Compound; Symmetry; System; Functional; Remark; Result
Br adatom layer on the (110) face of molybdenum; -; 1.12 nm² cell; r²SCAN+rVV10//rev-vdW-DF2; "at best metastable in rev-vdW-DF2; a forced packing, past saturation"; mean formation energy per adsorbate at 12.5 per nm², against Br2(g) -1.67 eV
a-InGaZnO4 (low density, 5.24 g/cc); -; "O vacancy holding one H (charge 0; as H on metal; the missing O was bonded to 2 Ga and 1 Zn; nearest metals Ga at 1.7 Å, Ga at 1.8 Å, Zn at 3.1 Å, Zn at 3.4 Å and In at 3.8 Å)"; HSE06; "not checked against measurements; a learned potential made the glass"; energy relative to the average of the two neighboring charge states (positive if this form is never stable) 1.66 eV
the reaction SiCl2CH3* → SiClCH3* + Cl* on Si-terminated ZrSi2(021) (axes c < a < b); -; -; RPBE//rev-vdW-DF2; not checked against measurements; energy change of the surface reaction, each species adsorbed on its own -0.51 eV
CH3CH(CH2)CH3/RhAl(110), Al/Rh-terminated surface; -; 1.01 nm² cell; r²SCAN+rVV10//rev-vdW-DF2; "not checked against measurements; a forced packing, past saturation"; average formation energy per adsorbate at a coverage of 6.9 nm⁻², relative to gas-phase CH4 and H2 4.02 eV
a-In–Ga–Zn–O with cation ratio In:Ga:Zn = 5:1:6; -; "Ga atom (neighbours O at 1.80, 1.85, 1.91 and 1.93 Å; nearest metal In at 3.02 Å; 1.91 Å from the defect) at an O vacancy (charge +1; the missing O was bonded to 1 In, 1 Ga and 2 Zn; nearest metals Ga at 1.9 Å, In at 2.0 Å, Zn at 2.0 Å, Zn at 2.8 Å and Zn at 2.9 Å)"; HSE06 on r²SCAN geometries; "not checked against measurements; a learned potential made the glass; it may ionize in a larger cell; this method's Ga and In couplings were 30 to 70% too small in two measured radicals; the isotropic part lacks core polarization; this form is never the stable one in HSE06"; "⁶⁹Ga Fermi-contact hyperfine constant 132 MHz; principal hyperfine parameter Aii(⁶⁹Ga), smallest by absolute value 116 MHz; principal ⁶⁹Ga hyperfine coupling constant of intermediate magnitude 118 MHz; ⁶⁹Ga HFC tensor principal value of greatest magnitude 161 MHz"
HfZrO4; Pc; Sb on Hf's site, polar orthorhombic phase, Hf and Zr in alternate (001) planes, charge -2, spin 1/2, about C1 symmetry; HSE06; "this charge is never the stable one; a lower, rearranged state exists"; "combined contribution of all hafnium atoms to the net spin magnetisation 0.04 electrons; combined contribution of all oxygen atoms to the net spin magnetisation 0.31 electrons; combined contribution of all antimony atoms to the net spin magnetisation 0.06 electrons; combined contribution of all zirconium atoms to the net spin magnetisation 0.59 electrons"
hydroxylated α-Al2O3(0001), with 15.3 bridging OH per nm²; -; "F atom (bonded to Ti; accepting 2 H bonds from O; one of 2 alike) of intact adsorbed TiF4, coverage 0.73 per nm²"; r²SCAN ΔSCF on r²SCAN+rVV10 geometries; its lab check passed, but had no case like this; F 1s XPS peak position on a binding-energy scale zeroed at the adsorbate-free surface's vacuum level and calibrated with one measured line 689.10 eV
amorphous In-Ga-Zn oxide (In:Ga:Zn = 1:3:6); -; "Zn atom (bonded to 4 O; to 5 O without the defect; 3.51 Å from the defect) at an O vacancy holding one H (charge -1; as H on metal; the missing O was bonded to 1 Ga and 3 Zn; nearest metals Zn at 1.4 Å, Zn at 1.4 Å, Zn at 1.6 Å, Zn at 3.4 Å and Zn at 3.4 Å)"; r²SCAN; "not checked against measurements; a learned potential made the glass; metals trap two of the electrons, and in HSE06 such forms are almost never as stable as charge +1; without the cell's charged background, about 0.2 eV higher per unit of positive charge; with the core hole its sign may differ"; "Zn 1s binding energy shift without final-state effects, relative to the Zn average in the defect-free film 0.15 eV; initial-state contribution to the Zn 1s binding energy shift, referenced to the same atom with no defect present 0.13 eV"
amorphous WO3 with 4.1 OH/nm² (model of the native oxide on W); -; "reaction O-H* + MoCl5 → O-MoCl4* + HCl at a full inhibitor layer of (dimethylamino)trimethylsilane (bound by SiMe3(NMe2) + H* → SiC3H9* + C2H7N; 2.7 per nm²), 1.46 nm² cell"; optB88-vdW//r²SCAN+rVV10; "not checked against measurements; from a constrained structure, not a true saddle; may be too low, as electrons probably enter the slab's coarsely sampled conduction band; one patch of a glass that a learned potential made; the true top may be higher"; "ΔETS (vs. separated reactants) 1.77 eV; barrier height measured from the adsorbed state 2.42 eV; change in transition-state energy on inhibition, inhibited minus uninhibited, most favourable site on each surface 2.15 eV"
Sc-doped wurtzite AlN with Sc on 8.33% of cation sites; -; (0001) film at +1% biaxial strain, one quasi-random Al44Sc4N48 cell, single domain; LDA; not checked against measurements; clamped-film piezoelectric coefficient d33,f along the film normal 7.58 pm/V
the reaction HCN* → CH* + N* on Si-terminated hexagonal MoSi2(10-11); -; -; optB88-vdW//rev-vdW-DF2; "the same calculation in rev-vdW-DF2 missed its lab check; a much lower path may exist"; "transition-state energy relative to the adsorbed reactant 1.77 eV; transition-state energy relative to the gas-phase reactant -0.27 eV"
reactant complex of the gas-phase ligand exchange WH2Cp2 + Al(CH3)3 → WH(CH3)Cp2 + AlH(CH3)2; -; singlet; PBE0-D3(BJ)//ωB97X-D3(BJ); not checked against measurements; enthalpy at 298 K with respect to the infinitely separated reactants -75.0 kJ/mol
PtAl; P213; Al on Pt's site paired with one Pt vacancy; RPBE; not checked against measurements; pair binding energy for Pt vacancy and Al on Pt's site (positive means attraction) 0.09 eV
F-43m GaAs containing 6.9×10²⁰ cm⁻³ of Si_Ga defects (3.12% of Ga sites); -; periodic array of neutral dopants, at the undoped r2SCAN lattice, no spin-orbit coupling; HSE06 on r²SCAN geometries; this method missed its lab check; "ΔEBM (pristine host, rigid-band model, equal electron density) 0.795 eV; optical mass for the same number of electrons added to the frozen bands of the undoped host 0.196 mₑ; bare plasma frequency ωp of the pristine host under rigid-band n-type doping to the same carrier density 2.20 eV"
isolated C⁰–Pb⁰ atom pair; -; lowest electronic state found, relative to the separate atoms; scalar-relativistic PBE0; "not checked against measurements; lacks spin-orbit coupling, which matters here"; "V(r = 0.8 Å) 158.3 eV; V(r = 0.9 Å) 97.19 eV; V(r = 1 Å) 60.40 eV; V(r = 1.1 Å) 37.42 eV; V(r = 1.2 Å) 22.73 eV; V(r = 1.3 Å) 13.24 eV"
H interstitial in amorphous Ga-Zn-O (Ga:Zn = 1:1); -; 162-atom sample no. 5; DD-PBE0 + transition-state theory with r²SCAN prefactors; "a learned potential made the glass; the activation energy is too high, to judge by measurements"; "log10 D (cm²/s) at 100 °C, EF at the CBM, with trapping in charge state -1 -26.8; log10 D (cm²/s) at 200 °C, EF at the CBM, with trapping in charge state -1 -21.2; log10 D (cm²/s) at 300 °C, EF at the CBM, with trapping in charge state -1 -17.6; log10 D (cm²/s) at 400 °C, EF at the CBM, with trapping in charge state -1 -15.0"
otherwise bare GaN(10-10); -; reaction Cl* + H* → HCl(g) (recombinative desorption) at two top atoms that surface each other across a trough (Ga-Cl and N-H), 1.32 nm² cell; rev-vdW-DF2//r²SCAN+rVV10; not checked against measurements; reaction energy including product desorption 2.62 eV
(Ca, Zr)-codoped w-AlN with Ca on 16.7% and Zr on 16.7% of cation sites; -; (0001) film at +3% biaxial strain, one quasi-random Al32Ca8Zr8N48 cell; r²SCAN+rVV10; -; "average Bader charge of Al 2.48 e; average Bader charge of Ca 1.44 e; average Bader charge of Zr 2.28 e; average Bader charge of N -2.27 e"
a-In–Ga–Zn–O with cation ratio In:Ga:Zn = 1:1:4; -; Zn atom (bonded to 5 O at 2.00 to 2.24 Å), defect-free, quenched sample 1; r²SCAN with semicore states; "such values missed their lab check; a learned potential made the glass"; ⁶⁷Zn C_Q 14.2 MHz
clean tungsten (110) surface; -; "tetrakis(dimethylamido)hafnium adsorbed on a full inhibitor layer of 1,3-dimethylimidazol-2-ylidene (bound by IMe → C5H7N2* + ½ H2; 3.4 per nm²), 1.48 nm² cell"; r²SCAN+rVV10; not checked against measurements; adsorption energy of the intact molecule, negative when bound -0.75 eV
bare Cu(111); -; "surface Cu atom (bonded to 9 Cu, and to Cl of the adsorbate; level with the adsorbate-free surface's top heavy atom; one of 6 alike) beside intact adsorbed MoOCl4, coverage 1.14 per nm²"; r²SCAN on r²SCAN+rVV10 geometries; at best metastable, as a reacted form is lower; "Bader atomic charge q(Cu) in the electronic ground state 0.12 e; Bader charge on Cu in the core-hole state, including the charge of the hole 0.61 e; range of initial-state Cu 2p3/2 core-level shifts among like atoms (max − min) 0.18 eV"
a-Si3N4 surface at coverages of 4.3 nm⁻² for NH2 and 4.3 nm⁻² for NH; -; "surface N atom (bonded to N and 2 Si; 4.0 Å below the adsorbate-free surface's top heavy atom) beside reacted XeF2 (split into Xe (with no bond to the surface) and 2 × F (on Si)), coverage 0.86 per nm²"; r²SCAN ΔSCF on r²SCAN+rVV10 geometries; "its lab check passed, but had no case like this; one small patch, and a learned potential made the glass; the surface is metastable, as it has a lower form; other products may be lower"; "N 1s XPS peak position on a binding-energy scale zeroed at the adsorbate-free surface's vacuum level and calibrated with one measured line 402.13 eV; ΔBE(N 1s) vs. the substrate peak 1.11 eV; initial-state term of ΔEB(N 1s) relative to the substrate line 1.32 eV; N 1s final-state shift vs. the substrate line -0.21 eV"
reaction AlH(hfac)* → Al(hfac)* + H* on Rh(111); -; hfac: hexafluoroacetylacetonate; RPBE//rev-vdW-DF2; -; transition-state energy relative to the adsorbed reactant 0.10 eV
bare Si(100), with buckled dimers (p(2×2)); -; B atom (bonded to 3 Cl, and to Si of the surface) of intact adsorbed BCl3, coverage 0.85 per nm²; PBEsol ΔSCF on r²SCAN+rVV10 geometries; "its lab check passed, but had no case like this; at best metastable, as a reacted form is lower"; B 1s XPS peak position on a binding-energy scale zeroed at the adsorbate-free surface's vacuum level and calibrated with one measured line 195.71 eV